First-principles data

We ran PBEsol on NiPdSn in P42/mmc and found that its elastic tensor component C33 is 222.9 GPa, its elastic tensor component C44 is 64.47 GPa, its ν (Hill average) is 0.360, its polycrystalline longitudinal sound velocity is 4.579 km s⁻¹, its transverse elastic wave velocity in the polycrystal is 2.141 km s⁻¹ and its Debye temperature from elastic constants is 280.3 K.